Q: What does HSE06 on r2SCAN geometries give for a Zn atom (bonded to 5 O; to 4 O without the defect; 3.97 Å from the defect) at interstitial H (charge -1; as a hydroxyl; nearest metals Zn at 2.4 Å, In at 2.4 Å, In at 2.8 Å, Zn at 3.0 Å and In at 3.0 Å) in amorphous InZnO_x (In/Zn = 1/2) (remark: such values missed their lab check; a learned potential made the glass; it may ionize in a larger cell; metals trap two of the electrons, and in HSE06 such forms are almost never as stable as charge +1; the sign means little, as η is near 1)?
A: The C_Q (e²qQ/h) of ⁶⁷Zn is 21.0 MHz.

Task: estimate the RPBE ΔSCF on r2SCAN+rVV10 geometries result for an O atom (bonded to 3 Co of the surface) of adsorbed atomic O on uncovered (0001) face of cobalt (1.19 nm⁻² coverage).
Answer: O 1s XPS peak position on a Fermi-referenced binding-energy scale calibrated with one measured line 529.53 eV